DFT results

| Compound | Space group | System | Theory | Remark | Conduction-band effective mass [m_e] | expt. |
|---|---|---|---|---|---|---|
| CuBiSbCl | P3m1 | at 0.5 GPa | LDA | - | 0.29 | - |
| PZT 50/50 | Pmm2, orthorhombic | - | PBE | doubtful | 1.15 | - |
| ordered Hf0.4Zr0.6O2 | C2/m, monoclinic | - | LAK | - | 0.97 | - |
| Hf1 O6 Ti1 Zr1 | P3m1, trigonal | - | PBE | - | 2.02 | - |
| ordered MoS1.5Se0.5 | P3m1, trigonal | (0001) in-plane biaxial strain of +3% | GFN1-xTB (tight binding) | doubtful: it relaxed to a cell whose proportions differ from the given one's by over 8% | 0.80 | - |
| O6 Pb2 Sn1 Ti1 | Pmm2, orthorhombic | - | PBE+U | - | 0.56 | - |
| Al1 In1 O3 | P6_3/mmc, hexagonal | (0001) in-plane biaxial strain of +0.75% | PBEsol | - | 0.26 | - |
| 6H-silicon carbide | - | (0001) in-plane biaxial strain of +1% | GFN1-xTB (tight binding) | - | 0.61 | unstrained SiC (6H, P63mc): electron mass = 0.61 m_e |